Within r²SCAN, diffusion of Ge along the coincidence interface between Ir(111) and Ti-terminated TiN(111) (16:13 heterointerface supercell, azimuthal angle 13.9°, misfit strain of 0.8% and 0.8% accommodated in TiN) (remark: this method missed its lab check; an idealized interface; metastable, as the host can rebuild around the defect) is found to have an E(Ge_Ir + V_Ir pair) − E(most stable Ge state there) of 1.03 eV.